Computed values

Q: What does DFT-r2SCAN give for MgSiN2 (R-3m)?
A: The net magnetic moment μ is 0.0 μ_B/atom.

Task: estimate the DFT-r2SCAN result for Ta$_{2}$Al$_{2}$Cu$_{3}$CaO$_{12}$ (#201).
Answer: net magnetic moment μ 0.0 μ_B/atom

Task: estimate the DFT-r2SCAN result for La$_{2}$CuAu$_{3}$ intermetallic (#44).
Answer: net magnetic moment μ 0.0 μ_B/atom

Task: estimate the DFT-HSE06 result for SrHPO4 (P-1).
Answer: net magnetic moment μ 0.0 μ_B/atom